crystal	case	functional	remark	quadrupole coupling C_Q of ¹⁷O [MHz]	field-gradient asymmetry η
amorphous In-Ga-Zn-O (In:Ga:Zn = 2:3:1)	O atom (bonded to 2 Ga and 1 Zn at 1.87 to 1.98 Å), defect-free, quenched sample 7	r²SCAN	such values missed their lab check; a learned potential made the glass	5.79	0.12